Calculated properties

Compound; Case; Functional; Remark; Result
Cd + Lu system (two neutral atoms in free space); lowest electronic state found, head-on collision, by centre-of-mass energy; scalar-relativistic Hartree-Fock; not checked against measurements; "minimum interatomic separation R_min in a collision at 1000 eV 0.724 angstrom; minimum interatomic separation R_min in a collision at 3000 eV 0.533 angstrom"
Cu + Br system (two neutral atoms in free space); lowest electronic state found, head-on collision, by centre-of-mass energy; scalar-relativistic MP2; not checked against measurements; "minimum interatomic separation R_min in a collision at 1 eV 1.624 angstrom; minimum interatomic separation R_min in a collision at 3 eV 1.560 angstrom; minimum interatomic separation R_min in a collision at 10 eV 1.425 angstrom; minimum interatomic separation R_min in a collision at 30 eV 1.237 angstrom; minimum interatomic separation R_min in a collision at 100 eV 0.999 angstrom"